First-principles data

Na3VO4·3H2O (space group R3) by r2SCAN+rVV10 => average volume per atom 9.2 Å³ per atom
GdThN2 (space group I4_1/amd) by r2SCAN => average volume per atom 16.4 Å³ per atom
LaAuAs2 (space group Fmm2) by r2SCAN => average volume per atom 22.6 Å³ per atom
BaHgBiF (space group P4/nmm) by r2SCAN => average volume per atom 26.9 Å³ per atom